BaZnAlF7 (barium zinc aluminum fluoride) (C2/c) by r²SCAN -> crystal density 4.77 g/cm^3, energy relative to the most stable decomposition products 12 meV/atom, cohesive energy of the solid 4.94 eV atom⁻¹
HfZrC (hafnium zirconium carbide) (Imma), (101) facet by r²SCAN -> E_surf 2.37 J/m²
LiCo3B2 (lithium cobalt boride) (P6/mmm) by r²SCAN -> crystal density 5.69 g/cm^3, energy relative to the most stable decomposition products 111 meV/atom, cohesive energy of the solid 4.77 eV atom⁻¹, density of states at the Fermi level 0.25 per eV per atom
Fe4As5Te3 (P1) by r²SCAN -> largest atomic magnetic moment 1.09 Bohr magnetons, magnetisation μ_0M 0.00 T, ferromagnetic stabilization energy relative to the lowest competing magnetic order -150 meV per magnetic atom